DFT results

an extra C atom in amorphous Ru50Ta50, in one cell, at the most stable site, with nearby atoms Ru 2.17, Ta 2.17, Ru 2.18, Ta 2.20, Ta 2.28, Ta 2.31, Ta 2.37 Å away | r2SCAN meta-GGA (remark: a learned potential made the glass) | q$_{Bader}$(C) -1.56 e | approximate volume change per added C atom 3.9 Å3 | maximum host-atom displacement (Ta atom) 0.13 Å
4H-silicon carbide, P–C complex (P$_{C}$–C$_{i}$), 4H polytype, charge -1, on the C site with 4 Si at 1.88 to 1.90 Å | r2SCAN meta-GGA | q$_{Bader}$(C) averaged over 2 atoms 4.1 Å from the defect center -2.75 e | q$_{Bader}$(Si) for one atom 4.3 Å from the defect center 2.71 e
clean (111) surface of rhodium, C atom (bonded to H and 2 C, and to Rh of the surface; one of 4 alike) of intact adsorbed benzotriazole, coverage 1.01 per nm² | r²SCAN on r²SCAN+rVV10 geometries | Bader atomic charge q(C) in the electronic ground state -0.02 e | Bader charge on C in the core-hole state, including the charge of the hole -1.11 e | increase in the adsorbate's Bader electron population with the core hole (an overestimate of the charge transfer) 0.89 | difference between the highest and lowest initial-state C 1s shifts of like atoms 0.16 eV
hydroxylated alpha-phase Al$_2$O$_3$ (0001) with 15.3 × 10¹⁴ bridging OH groups per cm², C atom (in C8H11O2Si; bonded to 2 C and Si) of the adsorbed product of the step O-H* + SiPh(OMe)3 → O-SiPh(OMe)2* + MeOH, coverage 0.73 per nm² | r²SCAN on r²SCAN+rVV10 geometries (remark: the product may have lower forms) | Bader atomic charge q(C) in the electronic ground state -0.58 e | Bader charge on C in the core-hole state, including the charge of the hole -1.47 e | increase in the adsorbate's Bader electron population with the core hole (an overestimate of the charge transfer) 0.11
β-Si$_3$N$_4$(0001) surface with 6.0 NH$_2$ and 6.0 NH groups per nm², C atom (in C3H9AlNO; bonded to H, O and 2 C) of the adsorbed product of the step N-AlMe(OiPr)* + NH3 → N-Al(NH2)(OiPr)* + CH4 (earlier: AlMe2(OiPr) monomer binds at N-H and loses Me as CH4), coverage 0.67 per nm² | r²SCAN on r²SCAN+rVV10 geometries (remark: the product may have lower forms) | Bader atomic charge q(C) in the electronic ground state 0.55 e | Bader charge on C in the core-hole state, including the charge of the hole -0.54 e | increase in the adsorbate's Bader electron population with the core hole (an overestimate of the charge transfer) 0.12
Si(100)-(2×1) with the dangling bond of every dimer atom saturated by one H, C atom (in C6H18N3Sn; bonded to 3 H and N; one of 6 alike) of reacted Sn(NMe2)4 (split into C6H18N3Sn (on Si) and C2H6N (on Si)), coverage 0.85 per nm² | r²SCAN on r²SCAN+rVV10 geometries (remark: other products may be lower) | Bader atomic charge q(C) in the electronic ground state 0.38 e | Bader charge on C in the core-hole state, including the charge of the hole -0.78 e | increase in the adsorbate's Bader electron population with the core hole (an overestimate of the charge transfer) 0.29 | difference between the highest and lowest initial-state C 1s shifts of like atoms 0.24 eV
clean m-HfO$_2$($\bar{1}$11), C atom (bonded to 3 H and C; one of 2 alike) of intact adsorbed iPrOH, coverage 0.76 per nm² | r²SCAN on r²SCAN+rVV10 geometries | Bader atomic charge q(C) in the electronic ground state -0.01 e | Bader charge on C in the core-hole state, including the charge of the hole -1.10 e | increase in the adsorbate's Bader electron population with the core hole (an overestimate of the charge transfer) 0.10 | difference between the highest and lowest initial-state C 1s shifts of like atoms 0.13 eV
dried amorphous SiO$_2$ substrate with exposed, strained silicon sites and 1.4 × 10¹⁴ free OH groups per cm², C atom (in C3H7Cl2Si; bonded to 2 H and 2 C) of reacted Si(nPr)Cl3 (split into C3H7Cl2Si (on O) and Cl (on Si)), coverage 0.69 per nm² | r²SCAN on r²SCAN+rVV10 geometries (remark: one small patch, and a learned potential made the glass; the surface is metastable, as it has a lower form; other products may be lower) | Bader atomic charge q(C) in the electronic ground state 0.07 e | Bader charge on C in the core-hole state, including the charge of the hole -1.06 e | increase in the adsorbate's Bader electron population with the core hole (an overestimate of the charge transfer) 0.08
Ru(0001) surface with a 1/4 ML p(2×2) oxygen adlayer in hcp hollow sites, C atom (in C2H6N; bonded to 3 H and N; one of 2 alike) of reacted Sn(NMe2)4 (split into C6H18N3Sn (on Ru) and C2H6N (on Ru)), coverage 0.99 per nm² | r²SCAN on r²SCAN+rVV10 geometries (remark: other products may be lower) | Bader atomic charge q(C) in the electronic ground state 0.33 e | Bader charge on C in the core-hole state, including the charge of the hole -0.78 e | increase in the adsorbate's Bader electron population with the core hole (an overestimate of the charge transfer) 0.66 | difference between the highest and lowest initial-state C 1s shifts of like atoms 0.05 eV
hydroxylated (111) surface of bixbyite-type In$_2$O$_3$ with a bridging OH coverage of 3.4 nm⁻², C atom (in C9H24HfN3; bonded to 3 H and N; C-N 1.45 Å) of the adsorbed product of the step O-H* + Hf(NEtMe)4 → O-Hf(NEtMe)3* + HNEtMe, coverage 0.56 per nm² | r²SCAN on r²SCAN+rVV10 geometries (remark: the product may have lower forms) | Bader atomic charge q(C) in the electronic ground state 0.41 e | Bader charge on C in the core-hole state, including the charge of the hole -0.73 e | increase in the adsorbate's Bader electron population with the core hole (an overestimate of the charge transfer) 0.18
clean AlN(10$\bar{1}$0) surface, C atom (in C2H5O; bonded to 2 H, O and C) of reacted EtOH (split into C2H5O (on Al) and H (on N)), coverage 1.08 per nm² | r²SCAN on r²SCAN+rVV10 geometries (remark: other products may be lower) | Bader atomic charge q(C) in the electronic ground state 0.61 e | Bader charge on C in the core-hole state, including the charge of the hole -0.51 e | increase in the adsorbate's Bader electron population with the core hole (an overestimate of the charge transfer) 0.14
hydroxylated β-Ga2O3(010), with 5.8 terminal OH and 5.8 bridging OH per nm², C atom (in C6H6N; bonded to H and 2 C; one of 5 alike) of the adsorbed product of the step OH* + aniline → NHPh* + H2O, coverage 0.73 per nm² | r²SCAN on r²SCAN+rVV10 geometries (remark: the product may have lower forms) | Bader atomic charge q(C) in the electronic ground state 0.00 e | Bader charge on C in the core-hole state, including the charge of the hole -1.26 e | increase in the adsorbate's Bader electron population with the core hole (an overestimate of the charge transfer) 0.14 | difference between the highest and lowest initial-state C 1s shifts of like atoms 0.23 eV
0.25 ML O(fcc)/Ir(111)-(2×2), C atom (in C9H15Pt; bonded to 3 H and Pt; 4.0 Å above the adsorbate-free surface's top heavy atom; one of 2 alike) of the adsorbed product of the step Pt(MeCp)Me3 → C9H15Pt* + H* (Pt(MeCp)Me3 dissociates at a C-H bond of the ring's methyl), coverage 0.98 per nm² | r²SCAN on r²SCAN+rVV10 geometries (remark: the product may have lower forms; a charge-transfer final state, so the main line may lie higher) | Bader charge on C in the core-hole state, including the charge of the hole -1.05 e | increase in the adsorbate's Bader electron population with the core hole (an overestimate of the charge transfer) 0.67
clean NiAl(110) surface, C atom (bonded to O and W, and to Ni of the surface; one of 2 alike) of intact adsorbed W(CO)6, coverage 1.08 per nm² | r²SCAN on r²SCAN+rVV10 geometries (remark: at best metastable, as a reacted form is lower) | Bader atomic charge q(C) in the electronic ground state 0.37 e | Bader charge on C in the core-hole state, including the charge of the hole -0.36 e | increase in the adsorbate's Bader electron population with the core hole (an overestimate of the charge transfer) 1.15
Mo(110) with one threefold-site O atom per two top-layer Mo atoms (2×1 periodicity), C atom (bonded to 2 H, O and C) of intact adsorbed BuOH, coverage 0.89 per nm² | r²SCAN on r²SCAN+rVV10 geometries | Bader atomic charge q(C) in the electronic ground state 0.35 e | Bader charge on C in the core-hole state, including the charge of the hole -0.67 e | increase in the adsorbate's Bader electron population with the core hole (an overestimate of the charge transfer) 0.39
TaN(100) (cubic, clean, distorted), C atom (bonded to 3 H and Al) of intact adsorbed AlMe3, coverage 0.65 per nm² | r²SCAN on r²SCAN+rVV10 geometries (remark: the thin slab distorts; the surface is metastable, as it has a lower form) | Bader atomic charge q(C) in the electronic ground state -0.72 e | Bader charge on C in the core-hole state, including the charge of the hole -1.40 e | increase in the adsorbate's Bader electron population with the core hole (an overestimate of the charge transfer) 0.36